r²SCAN-D4/SMD//B3LYP-D4 predicts that the aqueous cleavage of the Si-O bond of Si(CH3)-O at a corner of the cage Si4O6, whose other corners bear H (a cluster model of a low-k organosilicate) by HF with H3O⁺ (explicit solvation by 3 extra waters, 1 molar etchant in preassociated form, associative channel) (remark: this method missed its lab check) has a free energy of activation ΔG_act (25 °C, max. rise from reactants or any prior minimum) of 71.5 kJ mol⁻¹ and a log10(k_Eyring/s⁻¹) per bond at 25 °C with 1 mol/L pre-associated etchant of 0.3.
ωB97M-V/SMD//B3LYP-D4 gives the aqueous cleavage of the Sc-N bond of Sc(OH)2(H2O)-NHSc(OH)2(H2O) (a cluster model of ScN) by HCl (3 further explicit waters, etchant at 1 mol/L, its parts already together, a path on which the metal first binds the new group) (remark: this method missed its lab check; the metal has fewer neighbors than in many solids, so may react far more easily than its film; the metal may hold too few waters; ωB97M-V's barriers on metals are below measured ones; forms with a further bridge, which can be much lower, were left out) a free energy of activation ΔG_act (25 °C, max. rise from reactants or any prior minimum) of 66.1 kJ mol⁻¹ and a log10(k_Eyring/s⁻¹) per bond at 25 °C with 1 mol/L pre-associated etchant of 1.2.
PBE0-D3(BJ)/SMD//B3LYP-D4 gives aqueous Si-O scission with HF as the etching species (SiF3-OSi(OH)3 cluster for SiO2) (with 3 extra explicit water molecules and 1 M etchant, via an associative route) (remark: this method missed its lab check) a free energy of activation ΔG_act (25 °C, max. rise from reactants or any prior minimum) of 35.4 kJ mol⁻¹ and a lg(k/s⁻¹) per bond from Eyring theory at 25 °C and c(etchant) = 1 mol/L of 6.6.
PBE0-D3(BJ)/SMD//B3LYP-D4 gives Si–O bond cleavage in Si(OSiH3)2F-OSiH3 (a cluster model of SiO2) by H2F3⁻ in aqueous solution (with 3 extra explicit water molecules and 1 M etchant, via an associative route) (remark: this method missed its lab check) a free energy of activation ΔG_act (25 °C, max. rise from reactants or any prior minimum) of 54.4 kJ mol⁻¹ and a lg(k/s⁻¹) per bond from Eyring theory at 25 °C and c(etchant) = 1 mol/L of 3.3.
DLPNO-CCSD(T)/CBS//B3LYP-D4 plus ωB97M-V/SMD solvation predicts that the wet-etch reaction in which liquid water breaks the Si-Si bond of silicon modeled as a SiH(SiH3)(OH)-SiH3 cluster (3 additional explicit water molecules, pure water, associative mechanism) (remark: this method missed its lab check) has a free energy of activation ΔG_act (25 °C, max. rise from reactants or any prior minimum) of 114.3 kJ mol⁻¹ and a per-bond log10 TST rate (rate in s⁻¹) in water alone at T = 25 °C of -7.2.
ωB97M-V/SMD//B3LYP-D4 predicts that neutral Si–Ge bond hydrolysis in SiH2(GeH3)–GeH3 (SiGe cluster model) in water (3 additional explicit water molecules, pure water, associative mechanism) (remark: this method missed its lab check; ωB97M-V's barriers for Ge and SiGe are far above those from measured etch rates) has a free energy of activation ΔG_act (25 °C, max. rise from reactants or any prior minimum) of 115.2 kJ mol⁻¹ and a per-bond log10 TST rate (rate in s⁻¹) in water alone at T = 25 °C of -7.4.
ωB97M-V/SMD//B3LYP-D4 predicts that the aqueous cleavage of the Si-C bond of Si(OH)3-CH2SiH3 (a cluster model of SiC or SiCO) by two HF (3 further explicit waters, etchant at 1 mol/L, its parts already together, an alternative to the lowest path found, dissociative path) (remark: this method missed its lab check; rough, as a constrained structure stands in for a saddle) has a free energy of activation ΔG_act (25 °C, max. rise from reactants or any prior minimum) of 168.9 kJ mol⁻¹.
ωB97M-V/C-PCM//B3LYP-D4 gives Si nitride Si-N bond cleavage by HF + H3O⁺ (SiF3-NH2 cluster, water as solvent) (3 further explicit waters, etchant at 1 mol/L, its parts already together, a second alternative to the lowest path found, associative path) (remark: this method missed its lab check; rough, as a constrained structure stands in for a saddle; ωB97M-V's Si-N barriers are far below those from measured etch rates) a free energy of activation ΔG_act (25 °C, max. rise from reactants or any prior minimum) of 72.2 kJ mol⁻¹.
r²SCAN-D4/SMD//B3LYP-D4 predicts that the aqueous oxidation of the Si-Si bond of SiH2(OH)-Si(SiH3)2GeH3 (a cluster model of SiGe) by peracetic acid (multistep oxidation in 1 M etchant with 3 extra explicit solvent waters) (remark: this method missed its lab check) has a free energy of activation ΔG_act (25 °C, max. rise from reactants or any prior minimum) of 73.5 kJ mol⁻¹ and a lg(k/s⁻¹) per bond from Eyring theory at 25 °C and c(etchant) = 1 mol/L of -0.1.
LC-ωPBE-D3(BJ)/SMD//B3LYP-D4 predicts that aqueous-phase Si–F bond scission in Si(OH)3-F by water (aided by NH3) (plus 3 explicit H2O, etchant conc. 1 M, proceeding associatively on a path other than the lowest found) (remark: this method missed its lab check) has a free energy of activation ΔG_act (25 °C, max. rise from reactants or any prior minimum) of 39.8 kJ mol⁻¹.
ωB97M-V/C-PCM//B3LYP-D4 gives Si-O cleavage in SiF3-OPO(OH)2 (cluster model of PSG, etchant: HF, solvent: water) (with 3 extra explicit water molecules and 1 M etchant, via an associative route) (remark: this method missed its lab check) a free energy of activation ΔG_act (25 °C, max. rise from reactants or any prior minimum) of 48.8 kJ mol⁻¹ and a lg(k/s⁻¹) per bond from Eyring theory at 25 °C and c(etchant) = 1 mol/L of 4.2.
LC-ωPBE-D3(BJ)/SMD//B3LYP-D4 gives the Ge(SiH3)3-H + CH3CO3H reaction in water (Ge-H bond oxidation, SiGe cluster model) (3 extra explicit waters, c(etchant) = 1 mol/L, oxidation in one step) (remark: this method missed its lab check; B3LYP-D4 and ωB97M-V disagree, so the saddle may be misplaced; ωB97M-V's barriers for Ge and SiGe are far above those from measured etch rates) a free energy of activation ΔG_act (25 °C, max. rise from reactants or any prior minimum) of 145.0 kJ mol⁻¹ and a lg(k/s⁻¹) per bond from Eyring theory at 25 °C and c(etchant) = 1 mol/L of -12.6.